Calculated properties

formula; case; functional; remark; enthalpy at 298 K relative to the separated reactants [kJ/mol]
intermediate in the gas-phase ligand metathesis IrCl3 + SiH2Cl2 → IrHCl2 + SiHCl3; triplet, whose only reacting bonds are the old Ir-Cl and the new Ir-H; PBE0-D3(BJ)//ωB97X-D3(BJ); "not checked against measurements; strong spin-orbit coupling is left out"; -116.7